According to DFT-r2SCAN, Sr3PtCd5 in C2 has a magnetic moment per atom of 0.00 μB per atom.